DFT results

amorphous In-Ga-Zn-O (In:Ga:Zn = 2:1:1), Zn atom (bonded to 4 O; 3.66 Å from the defect) at an O vacancy holding one H (charge -1; as H on metal; the missing O was bonded to 1 In and 2 Ga; nearest metals Ga at 1.9 Å, In at 2.0 Å, Ga at 2.7 Å, Zn at 3.1 Å and Zn at 3.3 Å)
functional: HSE06 on r²SCAN geometries
remark: such values missed their lab check; a learned potential made the glass; it may ionize in a larger cell; metals trap two of the electrons, and in HSE06 such forms are almost never as stable as charge +1
⁶⁷Zn quadrupolar coupling constant C_Q: -23.7 MHz

a free-standing (110) film of 6 cation layers cut from tetragonal (P42/nmc) Hf0.5Zr0.5O2, indexed on a 3.6 × 3.6 × 5.2 Å cell, Hf and Zr in alternate planes, with 2 H2O taken up on each face per 26 Å² cell
functional: one-shot HSE06 on r²SCAN+rVV10 orbitals and geometries
remark: the same calculation in r2SCAN+rVV10 missed its lab check; it may have no barrier to the lower form; only metastable
E$_{surf}$ (mean of both faces, relative to the crystal and free H2O at 0 K): -0.12 J/m^2
mean H$_2$O uptake energy per molecule, relative to the adsorbate-free film (negative if downhill): -1.586 eV

bare ruthenium(0001), tetrakis(dimethylamido)hafnium adsorbed on a full inhibitor layer of trimethylamine (bound by NMe3 → C3H8N* + ½ H2; 3.2 per nm²), less one molecule per cell,, 1.57 nm² cell
functional: transition-state theory on optB88-vdW//r²SCAN+rVV10
remark: not checked against measurements; with estimated vibrations
Arrhenius activation energy of molecular desorption at 250 °C: 1.07 eV
log10(k$_{des}$/s⁻¹) for molecular desorption at 150 °C: 6.4
log10(k$_{des}$/s⁻¹) for molecular desorption at 250 °C: 8.8
log10(k$_{des}$/s⁻¹) for molecular desorption at 350 °C: 10.4

SiMe3Cl adsorbed on a free monolayer of MoS2, with one top S in 16 missing, coverage 0.72 per nm², intact
functional: r²SCAN+rVV10
Bader net charge on the adsorbed molecule or its fragments: 0.00 e
vacuum energy level shift on adsorption: -0.44 eV

MoO$_2$I + Cl channel of gas-phase MoO$_2$ClI dissociation
functional: ωB97M-V//ωB97X-D3(BJ)
remark: not checked against measurements
ΔE$_{diss}$(0 K): 4.11 eV

ZrO$_2$ in the amorphous state, one Ar atom, at one cell's bottleneck, in a ring of 5 Zr and 5 O atoms, centred 1.75 Å from the nearest atom of the undisturbed glass, closest contact Ar to O 2.45 Å
functional: r²SCAN+rVV10
remark: a learned potential made the glass; bonds of the glass change; a lower path may be missing
site-to-site jump distance across the barrier: 5.1 Å
largest shift in position of a glass atom from before to after the hop: 3.3 Å
energy barrier for that single jump from its higher-energy side at coarser settings: 2.62 eV
single-jump E$_a$ from the more stable side (coarser settings): 3.70 eV

bare CoSi2(111), ending in a Si-Co-Si trilayer, surface Co atom (bonded to 7 Si, and to Cl of the adsorbate; 0.5 Å below the adsorbate-free surface's top heavy atom; one of 2 alike) beside reacted SOCl2 (split into OS (on Co and Si) and 2 × Cl (on Co and Si)), coverage 0.91 per nm²
functional: PBEsol ΔSCF on r²SCAN+rVV10 geometries
remark: its lab check passed, but had no case like this; its calibration, in a metal, may not carry over; other products may be lower
Fermi-referenced Co 2p3/2 XPS binding energy calibrated to a single measured peak: 778.34 eV

gaseous Ga(NMe2)2, name: bis(dimethylamido)gallium
functional: B2GP-PLYP-D3(BJ)//ωB97X-D3(BJ)
remark: not checked against measurements; spin-contaminated
ionisation energy (vertical): 7.21 eV

Al$_2$O$_3$ in the amorphous state, one Kr atom, at one cell's bottleneck, in a ring of 6 Al and 6 O atoms, centred 1.17 Å from the nearest atom of the undisturbed glass, closest contact Kr to Al 2.39 Å
functional: PBE0-D3(BJ) on r²SCAN+rVV10 geometries
remark: not checked against measurements; a learned potential made the glass; bonds of the glass change; a lower path may be missing
activation energy for permeation, from the gas phase to the top of the easiest path through the glass: 6.98 eV
percolation barrier for diffusion through the glass, measured from the deepest site: 5.86 eV

IrIn3 (P42/mnm), r2SCAN structure
functional: LAK + Boltzmann transport with a constant mean free path
remark: the same calculation in r2SCAN missed its lab check; the mean Hall coefficient's sign depends on the scattering that is assumed
ordinary Hall effect (OHE) coefficient in a weak a-axis magnetic field at 295 K (negative for electrons): 14.7 ×10⁻¹⁰ m³/C
low-field ordinary Hall coefficient R$_H$ at 295 K for B ∥ c: -20.5 ×10⁻¹⁰ m³/C
ordinary Hall effect (OHE) coefficient averaged over orientations at 295 K (weak field, negative for electrons): 3.00 ×10⁻¹⁰ m³/C

ring-opening reaction of cyclo[C(CH$_2$CH$_3$)(O)CHCHCHCH]* to adsorbed CH$_3$CH$_2$C(O)CHCHCHCH over Rh(111)
functional: harmonic transition-state theory on rev-vdW-DF2
remark: this method missed its lab check on barriers
log10(k$_1$/s⁻¹), forward step, T = 200 °C: 7.1
log10(k$_1$/s⁻¹), forward step, T = 300 °C: 8.2
log10(k$_1$/s⁻¹), forward step, T = 400 °C: 9.0
log10(k_−1/s⁻¹), reverse step, T = 300 °C: 3.8

Si(100)-(2×1), with one H on each dimer atom, reaction EtOH → OEt* + H* (by O-H scission, opening one of the surface's Si-Si bonds; EtOH = ethanol), 1.18 nm² cell
functional: r²SCAN+rVV10
r(H–Si) for the bond formed, product structure: 1.48 Å
r(O–Si) for the bond formed, product structure: 1.65 Å

single Ru-for-Si substitution 3.0 Å under the mixed Co–Si termination of CoSi(100)
functional: r²SCAN+rVV10 on rescaled rev-vdW-DF2 geometries
remark: the same calculation in rev-vdW-DF2 missed its lab check on pure metals; the slab may have a lower magnetic state; the clean slab may be magnetic
Ru_Si defect formation energy with chemical potentials from solid Ru and solid Si: 2.90 eV

4H-SiC, complex of antisite Si on the C sublattice and the N interstitial ($\mathrm{Si_{C}}$–$\mathrm{N_{i}}$), 4H polytype, charge +1, on the C site with 4 Si at 1.88 to 1.90 Å, atom: Si with 1 N at 1.68 Å, 1 C at 2.08 Å and 3 Si at 2.11 to 2.29 Å, part of the defect
functional: PBEsol ΔSCF on r²SCAN geometries
remark: such values missed their lab check; the frozen core may make Si's shifts 10 to 20% too large
Si 2p BE shift referenced to the mean over Si sites in the pristine host: -0.42 eV

H_i in a-InGaZnO$_4$ (quench rate 270 K/ps)
functional: DFT (r2SCAN)
remark: a learned potential made the glass; not checked against measurements; the RPA puts such levels lower in energy; some of its traps are shallow in r2SCAN, and may ionise in a larger cell
standard deviation over samples of the +1/-1 transition level, between each charge's most stable site: 0.22 eV

the gas-phase reaction Ag(Me-amd) + H2O → Ag(OH) + HMe-amd, Me-amd: N,N'-dimethylacetamidinato
functional: PBE0-D3(BJ)
remark: not checked against measurements; the saddle lies below the separated products; the reactants first form a complex; the barrier from the reactants' complex may be much higher
ΔH^‡ at 298 K for one step, referenced to isolated reactants: -69.4 kJ mol⁻¹
activation entropy at 298 K and 1 bar for a single step, relative to separated reactants: -159 J/(mol K)

β-Si3N4(0001) with 6.0 NH2 and 6.0 NH per nm², band of the antisymmetric Si-N stretch of NH bonded to two Si (one mode per cell) at the reacting site after the step N-H* + Si(nPr)Cl3 → N-Si(nPr)Cl2* + HCl, 1.5 nm² cell
functional: DFT-PBEsol
remark: not checked against measurements; the product may have lower forms; rough, from few k-points
per-cell infrared absorption intensity summed over x and y in the surface plane: 71 km/mol

amorphous In-Ga-Zn-O (In:Ga:Zn = 1:3:2), Zn atom (bonded to 6 O; to 4 O without the defect; 3.94 Å from the defect) at an O vacancy (charge 0; the missing O was bonded to 1 In and 2 Ga; nearest metals Ga at 1.5 Å, Ga at 1.6 Å, In at 2.7 Å, Zn at 3.3 Å and In at 3.5 Å)
functional: DFT (r2SCAN)
remark: not checked against measurements; a learned potential made the glass; with the core hole its sign may differ
initial-state Zn 1s core-level binding energy shift relative to the Zn average in the defect-free film: 0.45 eV
initial-state ΔBE(Zn 1s) vs. the same atom without the defect: -0.10 eV

amorphous SiO$_2$ with a methylated surface, used as a model of SiOCH, having 2.8 Si-CH$_3$ and 1.4 OH per square nanometer, reaction O-H* + Ru(EtCp)2 → O-Ru(EtCp)* + EtCpH (Ru(EtCp)2 = bis(ethylcyclopentadienyl)ruthenium) at a full inhibitor layer of 1,3-dimethylimidazol-2-ylidene (bound by IMe + H* → C5H9N2*; 0.7 per nm²), 1.45 nm² cell, gas at 10 Pa
functional: transition-state theory on optB88-vdW//r²SCAN+rVV10
remark: not checked against measurements; one patch of a glass that a learned potential made; the slab may have a lower form; with estimated vibrations
Arrhenius activation energy of the reaction from the adsorbed state at 250 °C: 2.08 eV
log10 of the rate constant from the adsorbed state in s⁻¹ at 250 °C: -6.8
log10 k$_r$ (reverse reaction, k$_r$ in s⁻¹) at 250 °C: 6.1
E$_a$ for desorption of the gaseous product (Arrhenius, 250 °C): 1.50 eV
log10 of the rate coefficient for desorption of the gaseous product in s⁻¹ at 250 °C: 4.8
log10 of the reaction probability per impingement at T = 250 °C: -16.3

aqueous oxidation of the Si-Si bond of SiH2(OH)-Si(SiH3)(GeH3)2 (a cluster model of SiGe) by peracetic acid, 3 further explicit waters, etchant at 1 mol/L, multistep oxidation
functional: ωB97M-V/C-PCM//B3LYP-D4
remark: this method missed its lab check; the change with temperature is unreliable
log10 k (Eyring, per bond, k in s⁻¹, 80 °C, 1 M etchant): -3.9

pre-reactive complex for the silylation reaction RhCl(CO)$_2$ + SiHCl$_3$ → Rh(SiCl$_3$)(CO)$_2$ + HCl in the gas phase, singlet
functional: ωB97X-D3(BJ)
distance between the H and Cl atoms that become bonded in the reaction: 2.86 Å
MBO(H–Cl) for the bond formed during the reaction: 0.00

Cl-terminated Si(001)-(2×1), reaction GeH4(g) + Cl* → GeH3* + HCl(g) (exchange with a surface group; the two bonds swap partners) at a surface Ge atom next to Ge, 2.36 nm² cell
functional: rev-vdW-DF2//r²SCAN+rVV10
remark: not checked against measurements
ΔE‡ (from the adsorbed state): 1.39 eV
apparent activation energy (TS relative to the separated reactants): 1.26 eV
backward barrier from the adsorbed products: 1.04 eV

exchange reaction MoO$_2$Br$_2$(g) + Al(C$_2$H$_5$)$_3$(g) → MoO$_2$(C$_2$H$_5$)Br(g) + Al(C$_2$H$_5$)$_2$Br(g)
functional: PBE0-D3(BJ)//ωB97X-D3(BJ)
remark: not checked against measurements
H(products) − H(reactants) at 298 K: -61.1 kJ mol⁻¹

gas-phase dissociation InMe(OSiMe3) → InMe + OSiMe3
functional: ωB97M-V//ωB97X-D3(BJ)
remark: not checked against measurements
ΔE$_{diss}$(0 K): 2.64 eV